{"compound": "the aqueous cleavage of the Si-N bond of Si(NHSiH3)(NH2)2-NH2 (a cluster model of silicon nitride) by H2PO4⁻", "system": "3 further explicit waters, etchant at 1 mol/L, associative path", "method": "LC-ωPBE-D3(BJ)/SMD//B3LYP-D4", "remark": "this method missed its lab check", "ΔG of the reactant complex vs. separated reactants (25 °C) [kJ/mol]": 6.1, "ΔG‡(TS1) vs. separated reactants (Si–O formation, 25 °C) [kJ/mol]": 23.1, "free energy of the adduct intermediate relative to the isolated reactants at 25 °C [kJ/mol]": -28.9, "Gibbs energy of the Si–N cleavage transition state (TS2) at 25 °C measured from the reactants at infinite separation [kJ/mol]": -16.0, "ΔG(separated reactants → product complex) at 25 °C [kJ/mol]": -62.2}
{"compound": "aqueous cleavage of the Si-O bond of SiF3-OAl(OH)3⁻ (a cluster model of a silicate of Al) by HF with H3O⁺", "system": "with 3 extra water molecules treated explicitly, 1 mol L⁻¹ preassembled etchant, via an associative pathway", "method": "ωB97M-V/C-PCM//B3LYP-D4", "remark": "this method missed its lab check; includes the metal's uptake of water; the metal may hold too few waters; forms with a further bridge, which can be much lower, were left out", "ΔG of the reactant complex vs. separated reactants (25 °C) [kJ/mol]": -62.6, "ΔG‡(TS1) vs. separated reactants (Si–F formation, 25 °C) [kJ/mol]": -46.4, "relative free energy ΔG of the adduct IM1 at 25 °C (separated reactants taken as zero) [kJ/mol]": -71.6, "free energy of the hydrogen-transfer transition state TS2 with respect to the isolated reactants at 25 °C [kJ/mol]": -37.6, "free energy of intermediate 2 (an adduct) with respect to the isolated reactants at 25 °C [kJ/mol]": -49.4, "G(TS3, Si-O forming) − G(separated reactants) at 25 °C [kJ/mol]": -41.6}
{"compound": "the aqueous cleavage of the Sn-N bond of SnF3-NHSn(OH)3 (a cluster model of the oxidised surface of a nitride of Sn) by H2O2 (keeping its O-O bond)", "system": "3 further explicit waters, etchant at 1 mol/L, a path on which the metal first binds the new group", "method": "PBE0-D3(BJ)/SMD//B3LYP-D4", "remark": "this method missed its lab check; includes the metal's uptake of water; the metal may hold too few waters; forms with a further bridge, which can be much lower, were left out", "ΔG of the reactant complex vs. separated reactants (25 °C) [kJ/mol]": -153.3, "ΔG‡(TS1) vs. separated reactants (Sn–O formation, 25 °C) [kJ/mol]": -106.2, "Gibbs free energy of the first intermediate (bond intact, new non-water ligand on the metal) relative to the separated reactants at 25 °C [kJ/mol]": -150.3, "free energy of the hydrogen-transfer transition state TS2 with respect to the isolated reactants at 25 °C [kJ/mol]": -142.5, "second-intermediate free energy referenced to the free reactants (bond not yet broken, entering group other than water bonded to the metal, 25 °C) [kJ/mol]": -145.9, "G_rel of the 3rd TS (Sn-N bond-breaking step, T = 25 °C, zero at isolated reactants) [kJ/mol]": -68.3}
{"compound": "aqueous cleavage of the B-O bond of [BF3-OSiH3]⁻ (a cluster model of borosilicate glass) by acid hydrolysis with H3O⁺", "system": "adduct-free direct pathway, 1 M etchant, 3 added explicit waters", "method": "LC-ωPBE-D3(BJ)/SMD//B3LYP-D4", "remark": "this method missed its lab check", "ΔG of the reactant complex vs. separated reactants (25 °C) [kJ/mol]": 22.7, "TS Gibbs energy relative to the separated reactants at 25 °C (B-O formation, B-O rupture, H transfer) [kJ/mol]": 117.5, "ΔG(separated reactants → product complex) at 25 °C [kJ/mol]": 30.2}
{"compound": "aqueous cleavage of the In-O bond of In(OH)2(H2O)-OSn(OH)3 (a cluster model of an oxide of In, Ga, Zn or Sn, such as IGZO or ITO) by water", "system": "3 extra explicit H2O, pure water, hydrolysis reaction", "method": "ωB97M-V/SMD//B3LYP-D4", "remark": "this method missed its lab check; includes the metal's uptake of water; the metal may hold too few waters; forms with a further bridge, which can be much lower, were left out", "ΔG of the reactant complex vs. separated reactants (25 °C) [kJ/mol]": -98.2, "free energy change from the separate reactants to the In-O bond-breaking transition state at 25 °C [kJ/mol]": -49.9, "ΔG(separated reactants → product complex) at 25 °C [kJ/mol]": -70.0}
{"compound": "aqueous cleavage of the Si-H bond of Si(CH3)3-H (a cluster model of hydrogen-rich SiC or SiCO) by water", "system": "direct mechanism in pure water, no adduct, 3 extra explicit H2O", "method": "ωB97M-V/C-PCM//B3LYP-D4", "remark": "this method missed its lab check", "ΔG of the reactant complex vs. separated reactants (25 °C) [kJ/mol]": 29.0, "Gibbs free energy change from the isolated reactants to the first transition state, where the silicon–oxygen bond forms and the silicon–hydrogen bond breaks, at 25 °C [kJ/mol]": 168.7, "ΔG(INT) relative to isolated reactants (bond cleaved, new group on central atom, T = 25 °C) [kJ/mol]": 159.2, "free energy of the hydrogen-transfer transition state TS2 with respect to the isolated reactants at 25 °C [kJ/mol]": 181.9, "ΔG(separated reactants → product complex) at 25 °C [kJ/mol]": -60.9}
{"compound": "hydrolysis of the Ge–O bond of Ge(OH)3-OH in aqueous solution", "system": "in neat water with 3 additional explicit waters, associative route", "method": "PBE0-D3(BJ)/SMD//B3LYP-D4", "remark": "this method missed its lab check", "ΔG of the reactant complex vs. separated reactants (25 °C) [kJ/mol]": 9.8, "ΔG‡(TS1) vs. separated reactants (Ge–O formation, 25 °C) [kJ/mol]": 35.7, "relative free energy ΔG of the adduct IM1 at 25 °C (separated reactants taken as zero) [kJ/mol]": 34.7, "free energy of intermediate 2 (an adduct) with respect to the isolated reactants at 25 °C [kJ/mol]": 57.2, "free energy of adduct intermediate IM3 with respect to the isolated reactants at 25 °C [kJ/mol]": 34.4, "ΔG(separated reactants → product complex) at 25 °C [kJ/mol]": 9.0}
{"compound": "Zr–O bond cleavage in the zirconium silicate cluster model Zr(OSiH3)2(OH)–OSiH3 by HF with H3O⁺ in aqueous solution", "system": "extra explicit H2O: 3, etchant: 1 mol/L, preassociated, pathway: metal binds incoming ligand first", "method": "r2SCAN-D4/SMD//B3LYP-D4", "remark": "this method missed its lab check; includes the metal's uptake of water; the metal may hold too few waters; forms with a further bridge, which can be much lower, were left out", "ΔG of the reactant complex vs. separated reactants (25 °C) [kJ/mol]": -54.5, "ΔG‡(TS1) vs. separated reactants (Zr–F formation, 25 °C) [kJ/mol]": -20.2, "Gibbs free energy of the first intermediate (bond intact, new non-water ligand on the metal) relative to the separated reactants at 25 °C [kJ/mol]": -27.8, "Gibbs free energy change from the isolated reactants to the second transition state (involving 2 H transfers) at 25 °C [kJ/mol]": -25.9, "second-intermediate free energy referenced to the free reactants (bond not yet broken, entering group other than water bonded to the metal, 25 °C) [kJ/mol]": -69.1, "ΔG of INT3 vs. separated reactants (bond intact, new ligand other than H2O on the metal, 25 °C) [kJ/mol]": -67.1}
{"compound": "oxidative reaction of CH3C(O)OOH with the Si–Si linkage of the silicon model cluster Si(OH)3–Si(SiH3)3 in aqueous medium", "system": "with 3 extra water molecules treated explicitly, 1 mol L⁻¹ etchant, oxidation via a multistep mechanism", "method": "ωB97M-V/C-PCM//B3LYP-D4", "remark": "this method missed its lab check", "ΔG of the reactant complex vs. separated reactants (25 °C) [kJ/mol]": 25.1, "first transition-state free energy with respect to infinitely separated reactants (silicon–oxygen bond formation and hydrogen transfer, 25 °C) [kJ/mol]": 80.2, "relative free energy ΔG of the adduct IM1 at 25 °C (separated reactants taken as zero) [kJ/mol]": 66.4, "free energy of intermediate 2 (an adduct) with respect to the isolated reactants at 25 °C [kJ/mol]": 50.1, "ΔG of TS3 relative to separated reactants (Si–O formation, Si–Si and O–O scission, H transfer, 25 °C) [kJ/mol]": 71.6, "ΔG(separated reactants → product complex) at 25 °C [kJ/mol]": -498.6}
{"compound": "aqueous cleavage of the Si-Cl bond of Si(OSiH3)(OH)2-Cl (a cluster model of SiO2 with leftover Cl) by HF", "system": "with 3 extra explicit water molecules and 1 M etchant, via an associative route", "method": "ωB97M-V/C-PCM//B3LYP-D4", "remark": "this method missed its lab check", "ΔG of the reactant complex vs. separated reactants (25 °C) [kJ/mol]": 18.7}
{"compound": "the aqueous cleavage of the Si-O bond of Si(OSiH3)2(OH)-OH (a cluster model of SiO2) by H3PO4 with H3O⁺", "system": "3 further explicit waters, etchant at 1 mol/L, its parts already together, associative path", "method": "ωB97M-V/SMD//B3LYP-D4", "remark": "this method missed its lab check", "ΔG of the reactant complex vs. separated reactants (25 °C) [kJ/mol]": 29.6, "ΔG‡(TS1) vs. separated reactants (Si–O formation, 25 °C) [kJ/mol]": 68.7, "relative free energy ΔG of the adduct IM1 at 25 °C (separated reactants taken as zero) [kJ/mol]": 49.0, "free energy of intermediate 2 (an adduct) with respect to the isolated reactants at 25 °C [kJ/mol]": 58.0, "Gibbs energy of the Si–O cleavage transition state (TS2) at 25 °C measured from the reactants at infinite separation [kJ/mol]": 58.9, "ΔG(separated reactants → product complex) at 25 °C [kJ/mol]": 17.0}
{"compound": "aqueous cleavage of the Si-C bond of SiF3-C≡CH (a cluster model of a low-k film, as made or after a plasma) by OH⁻", "system": "with 3 extra explicit water molecules and 1 M etchant, via an associative route", "method": "DLPNO-CCSD(T)/CBS//B3LYP-D4 plus ωB97M-V/SMD solvation", "remark": "this method missed its lab check", "ΔG of the reactant complex vs. separated reactants (25 °C) [kJ/mol]": 29.5, "relative free energy ΔG of the adduct IM1 at 25 °C (separated reactants taken as zero) [kJ/mol]": -82.4, "Gibbs energy of the second transition state relative to the separated reactants (Si-C breaks, 25 °C) [kJ/mol]": 3.7, "ΔG of the second intermediate vs. separated reactants (bond broken, new group bound to the center, 25 °C) [kJ/mol]": -10.6, "ΔG(separated reactants → product complex) at 25 °C [kJ/mol]": -141.1}
{"compound": "acid hydrolysis of the Si-O bond in Si(OH)3-OH by aqueous H3O⁺", "system": "with 2 extra explicit water molecules and 1 M etchant, via an associative route", "method": "r2SCAN-D4/SMD//B3LYP-D4", "remark": "this method missed its lab check; probably too high, as the hydronium must stay beside the bond", "ΔG of the reactant complex vs. separated reactants (25 °C) [kJ/mol]": 24.7, "ΔG‡(TS1) vs. separated reactants (Si–O formation, 25 °C) [kJ/mol]": 55.5, "free energy of the adduct intermediate relative to the isolated reactants at 25 °C [kJ/mol]": 52.5, "G(TS2) − G(separated reactants) for Si–O bond breaking with H transfer at 25 °C [kJ/mol]": 54.1, "ΔG(separated reactants → product complex) at 25 °C [kJ/mol]": 24.7}
{"compound": "acidic Si–N hydrolysis (cluster: Si(OH)3-N(CH3)SiH3, model for: SiCN, etchant: aq. H3O⁺)", "system": "with 3 extra explicit water molecules and 1 M etchant, via an associative route", "method": "LC-ωPBE-D3(BJ)/SMD//B3LYP-D4", "remark": "this method missed its lab check", "ΔG of the reactant complex vs. separated reactants (25 °C) [kJ/mol]": 17.7, "ΔG‡(TS1) vs. separated reactants (Si–O formation, 25 °C) [kJ/mol]": 34.7, "free energy of the adduct intermediate relative to the isolated reactants at 25 °C [kJ/mol]": 19.7, "G(TS2) − G(separated reactants) for Si–N bond breaking with H transfer at 25 °C [kJ/mol]": 36.2, "ΔG(separated reactants → product complex) at 25 °C [kJ/mol]": -47.4}
{"compound": "H3PO4-assisted hydrolysis of the Si-O bond of Si(CH2CH2CF3)(OH)2-OSiH3 in water (cluster model of a low-k film or silane monolayer)", "system": "with 3 extra explicit water molecules and 1 M etchant, via an associative route", "method": "LC-ωPBE-D3(BJ)/SMD//B3LYP-D4", "remark": "this method missed its lab check", "ΔG of the reactant complex vs. separated reactants (25 °C) [kJ/mol]": 34.3, "relative free energy ΔG of the adduct IM1 at 25 °C (separated reactants taken as zero) [kJ/mol]": 75.5, "free energy of intermediate 2 (an adduct) with respect to the isolated reactants at 25 °C [kJ/mol]": 94.7, "Gibbs free energy of TS3 (Si-O bond cleavage and H transfer) relative to the separated reactants at 25 °C [kJ/mol]": 94.3, "ΔG(separated reactants → product complex) at 25 °C [kJ/mol]": 51.0}
{"compound": "reaction of H3PO4 and H3O⁺ with Si(OH)2-O in the Si(OH)2O(SiH2O)4 ring (cluster model of SiO2) in aqueous solution, breaking the Si-O bond", "system": "with 3 extra water molecules treated explicitly, 1 mol L⁻¹ preassembled etchant, via an associative pathway", "method": "LC-ωPBE-D3(BJ)/SMD//B3LYP-D4", "remark": "this method missed its lab check", "ΔG of the reactant complex vs. separated reactants (25 °C) [kJ/mol]": 23.1, "ΔG‡(TS1) vs. separated reactants (Si–O formation, 25 °C) [kJ/mol]": 62.6, "relative free energy ΔG of the adduct IM1 at 25 °C (separated reactants taken as zero) [kJ/mol]": 46.9, "free energy of the hydrogen-transfer transition state TS2 with respect to the isolated reactants at 25 °C [kJ/mol]": 54.7, "free energy of intermediate 2 (an adduct) with respect to the isolated reactants at 25 °C [kJ/mol]": 55.6, "ΔG(separated reactants → product complex) at 25 °C [kJ/mol]": 33.4}